double perovskite ReFeCa<sub>2</sub>O<sub>6</sub>(010), 11.1 Å film | PBEsol (remark: doubtful: differences from other cells or methods may come from unequal k-meshes, smearings or other settings) | largest spin moment on one atom: 3.257 μB
tetragonal BiNiO<sub>4</sub>(110) (I4<sub>1</sub>md), 9.5 Å film | HISS | largest spin moment on one atom: 1.045 μB
tetragonal NiCs<sub>2</sub>Br<sub>5</sub> (I4mm) | PBEsol+SOC | largest spin moment on one atom: 0.648 μB | largest orbital moment on one atom, in size: 0.055 μB
cubic NiUBa<sub>2</sub>O<sub>6</sub> (Fm-3m) | LDA+U | largest spin moment on one atom: 1.693 μB
monoclinic Nb<sub>2</sub>Fe<sub>2</sub>O<sub>7</sub> (C2/m) | HSE06 | largest spin moment on one atom: 3.719 μB
trigonal MnNaRb<sub>2</sub>H<sub>6</sub>(11-20) (P-3m1), 8.9 Å film | HISS (remark: doubtful: the result may have an error that comes from the set-up or the analysis) | largest spin moment on one atom: 1.768 μB
rhombohedral CoFeLa<sub>2</sub>O<sub>6</sub> (R-3) | HSE06 | largest spin moment on one atom: 4.095 μB
Na2CrF4 (P21/c), (010) surface, 14.0 Å film | SCAN+rVV10 | largest spin moment on one atom: 3.723 μB
tetragonal MgNaAsO<sub>4</sub> (I-4), As-site Mo, 1 in 5 | r2SCAN (remark: doubtful: the result may have an error that comes from the set-up or the analysis) | largest spin moment on one atom: 0.539 μB
tetragonal ordered InP<sub>0.8</sub>As<sub>0.2</sub> (I-4), neutral missing In atom (next to 1 As and 3 P), 30-atom cell | HLE17 | largest spin moment on one atom: 0.407 μB
Ba2IrCuO6 (I4/m) | HSE06 (remark: doubtful) | largest spin moment on one atom: 1.539 μB
triclinic Pb<sub>13</sub>SbSn<sub>2</sub>S<sub>16</sub> (P1) | TM (remark: doubtful) | largest spin moment on one atom: 0.018 μB
orthorhombic gadolinium aluminate (GdAlO<sub>3</sub>) (Imma), neutral missing Al atom, 40-atom cell | r2SCAN | largest spin moment on one atom: 6.921 μB
hexagonal MoNb<sub>2</sub>TaS<sub>8</sub> (P-6m2) | r2SCAN+D3(BJ) | largest spin moment on one atom: 0.513 μB
tetragonal ZrCu<sub>2</sub>F<sub>8</sub>(101) (I422), 4.7 Å film | PBEsol | largest spin moment on one atom: 0.707 μB
BaCuCrTeS2 (P21/m) | PBEsol | largest spin moment on one atom: 2.851 μB | energy of mixing from BaCuCrTe3 and BaCuCrS3 in the P21/m structure: 34.44 meV/atom
M-gadolinium tantalate | HLE17 | largest spin moment on one atom: 6.662 μB
tetragonal AlAu<sub>2</sub>Ti(110) (P4/mmm), 8.6 Å film | r2SCAN | largest spin moment on one atom: 1.235 μB
orthorhombic TiCrAgS<sub>4</sub> (I2<sub>1</sub>2<sub>1</sub>2<sub>1</sub>) | revTPSS | largest spin moment on one atom: 2.900 μB
monoclinic CdV<sub>2</sub>Cl<sub>6</sub> (C2/m) | HISS (remark: not the ground state) | largest spin moment on one atom: 2.665 μB
trigonal zinc sulphide (ZnS) (P3m1), Zn-site Ir (site 5 of 8), 1 in 24 | r2SCAN (remark: doubtful: two programs disagree under PBEsol) | largest spin moment on one atom: 1.558 μB
orthorhombic VTiHf<sub>2</sub>O<sub>8</sub> (Pmmm) | vdW-DF2 | largest spin moment on one atom: 1.015 μB
monoclinic BiAt (C2/m), Bi-site Pb (5-fold site), 1 in 12 | r2SCANh | largest spin moment on one atom: 0.247 μB
hexagonal vanadium diselenide (VSe<sub>2</sub>) (P-6m2) | r2SCAN+SOC | largest spin moment on one atom: 1.121 μB | largest orbital moment on one atom, in size: 0.008 μB
KLaFe2O6 (P4/mmm), neutral K-on-La antisite, 40-atom cell | HISS | largest spin moment on one atom: 3.661 μB
triclinic SbAuF<sub>6</sub> (P-1), neutral missing Au atom, 32-atom cell | PBEsol | largest spin moment on one atom: 0.213 μB
monoclinic CaH<sub>2</sub>PbO<sub>2</sub>Br<sub>2</sub> (Cm), O-site N (3-fold site), 1 in 8 | HSE06 (remark: doubtful: the result may have an error that comes from the set-up or the analysis) | largest spin moment on one atom: 0.237 μB
CoO (P63mc), (10-10) surface, 9.3 Å film | PBEsol (remark: not the ground state) | largest spin moment on one atom: 1.907 μB
double perovskite PtCoLa<sub>2</sub>O<sub>6</sub>(010), 8.7 Å film | PBEsol | largest spin moment on one atom: 2.548 μB
M-yttrium tantalate, O-site Br (3-fold site), 1 in 16 | PBEsol (remark: doubtful: differences from other cells or methods may come from unequal k-meshes, smearings or other settings) | largest spin moment on one atom: 0.215 μB
RhMoO5 (Pmma) | HSE06 | largest spin moment on one atom: 0.213 μB
rhombohedral Ga<sub>7</sub>N<sub>3</sub>As<sub>4</sub> (R3), neutral missing Ga atom (site 1 of 3), 42-atom cell | r2SCAN | largest spin moment on one atom: 0.106 μB